Calculations on an unsupported 6-cation-layer Hf₀.₅Zr₀.₅O₂ (1̄11) slab cleaved from the monoclinic P21/c phase (Hf/Zr alternating plane by plane, after adsorption of 2 H₂O per side per 44 Å² cell) with r²SCAN+rVV10 (remark: not checked against measurements; sensitive to the arrangement of H) yield a CN_eff (cation layer 1 from the higher-E_vac side) of 6.5, a CN_eff (cation layer 2 from the higher-E_vac side) of 6.8, a CN_eff (cation layer 3 from the higher-E_vac side) of 6.7, a CN_eff (cation layer 4 from the higher-E_vac side) of 6.7, a CN_eff (cation layer 5 from the higher-E_vac side) of 6.8 and a CN_eff (cation layer 6 from the higher-E_vac side) of 6.5.